{"compound": "a-InGaZnO4", "system": "In atom (neighbours O at 2.11, 2.15, 2.21 and 2.37 Å; H at 1.73 Å; nearest metal Zn at 3.06 Å; 1.73 Å from the defect) at interstitial H (charge -1; as H on metal; nearest metals In at 1.7 Å, Ga at 2.4 Å, In at 2.6 Å, In at 3.1 Å and In at 3.2 Å)", "method": "r2SCAN ΔSCF", "remark": "not checked against measurements; a learned potential made the glass; usually not the lowest form at this charge; without the cell's charged background, about 0.2 eV higher per unit of positive charge", "XPS chemical shift ΔE_b of the In 3d level relative to its mean in the defect-free film [eV]": -0.16}